Simulation summary

crystal; symmetry; case; method; remark; result
AgSnF6; P-1; -; BEEF-vdW; -; N(E) within ~0.4 eV of E_F 0.464 states/eV per atom
As2HfP2Ti3; P3m1; -; PET-MAD-S 1.6 (machine-learned potential); -; wavenumber of the lowest-lying optical phonon at the Brillouin zone centre (negative if imaginary) 102.7 cm^-1
yttrium(III) selenide; R-3c; (10-11) facet, 11.7 Å film; DFT-r2SCAN; -; calculated energy gap 2.2 eV
Al2C2MoNb3; P3m1; -; PET-OMat-S (machine-learned potential); without LO-TO splitting; highest phonon wavenumber at q = 0 (without LO–TO splitting) 632 cm^-1
1T-niobium diselenide; -; -; DFT-r2SCAN; -; N(E) within ~0.4 eV of E_F 0.539 states/eV per atom
V4W5; I4/mmm; (100) facet, 9.2 Å film; DFT-r2SCAN; -; "average distance from each atom to its closest neighbor 2.615 Å; extent of the slab's atomic coordinates along the surface normal 7.587 Å; shortest interatomic contact 2.587 Å"
CrPS3Te; C2/m; two-dimensional structure, 1 layer; DFT-r2SCAN; -; net magnetization 0.5 Bohr magnetons per atom
Pb3Se4Sn; I4/mmm; neutral point defect Li_i, 32-atom cell; DFT-r2SCAN; doubtful: the cells may differ in a second way, such as a distortion that only some of them made, so their differences needn't come from the stated change; displacement d_max of the most displaced host atom 0.371 Å
NbWTe4; Cm; -; DFT (LDA); -; N(E) within ~0.2 eV of E_F 0.540 states/eV per atom
SScSe; C2/m; (110) facet, 14.5 Å film; DFT (LDA); -; calculated E_g (direct) 0.673 eV
Sc2IrBiO8; Cmmm; neutral Ir-on-Sc antisite, 24-atom cell, from the pure elements; optB88-vdW; "not the ground state; doubtful: it includes the strain energy of another functional's geometry"; energy of formation 7.0 eV
YbNi4Cd; F-43m; Cu substituting for Ni, 1 in 16; DFT-PBEsol; -; "length of lattice vector a 6.903 Å; mean distance between the dopant and its 6 nearest neighbours 2.458 Å; per-atom volume change ΔV/V_0 0.467 %"
NbNi2TiZn2; P-3m1; -; DFT-PBEsol; -; wavenumber of the lowest-lying optical phonon at the Brillouin zone centre (negative if imaginary) 105.2 cm^-1
In3AlP3Sb; Cm; neutral H interstitial, 32-atom cell, from the pure elements; PET-MAD-S 1.6 (machine-learned potential); -; energy of formation 0.9 eV
Au3Ga6Sr2; P31m; neutral point defect Au_i, 33-atom cell; r2SCAN+SOC; -; N(E) within ~0.4 eV of E_F 0.375 states/eV per atom
HfNi2Si2; I4/mmm; point defect Ru_Hf, 1 in 5; HSE12; -; N(E) within ~0.4 eV of E_F 0.311 states/eV per atom
SrCuAs; P63/mmc; Pd substituting for Cu, 1 in 8; optB88-vdW; -; calculated energy separation between the highest filled and lowest empty states 0.000 eV
Ag4Ge2La3Sn2; C2/m; -; DFT-PBEsol; doubtful: it relaxed to a cell whose proportions differ from the given one's by over 8%; atomic volume 23 Å^3/atom
Ga2In2STe3; R3m; (11-20) facet, 4.1 Å film; AM05; -; calculated E_g (direct) 0.611 eV
Ca3Al3Si2TaO14; P321; Cd substituting for Al, 1 in 9; optB88-vdW; -; "cell spin magnetic moment 1 Bohr magnetons; maximum site-projected spin moment 0.215 Bohr magnetons"
Nb5PdSe8; P1; close pair; HISS; doubtful: it includes the strain energy of another functional's geometry; E_int of the pair (< 0 for attraction) 0.197 eV
BaBiLi; P4/nmm; (100) facet, 14.9 Å film; TASK; -; conduction band minimum below the vacuum level 0.8 eV
Ga2In5Sn4; C2/m; neutral point defect V_In (9-fold site), 33-atom cell, from the pure elements; PET-MAD-S 1.6 (machine-learned potential); -; energy of formation 0.3 eV
Hf5Si3; P6_3/mcm; point defect Ni_Si, 1 in 12; r2SCAN-L; doubtful: it includes the strain energy of another functional's geometry; substitution energy E_sub 1.3 eV